LaAgSi (I41md) (+2.4% biaxial strain in the (001) plane) was studied in mBEEF, where its electronic density of states near the Fermi level (within about 0.2 eV) equals 0.602 states/eV per atom, its ΔE vs. the undeformed cell equals 8.967 meV atom⁻¹ and its direction-averaged in-plane stress σ_ip (positive for tension) equals 2.579 GPa.
the V-Ni compound V5Ni (Cmmm) was studied in LDA, where its electronic density of states near the Fermi level (within about 0.2 eV) equals 1.163 states/eV per atom.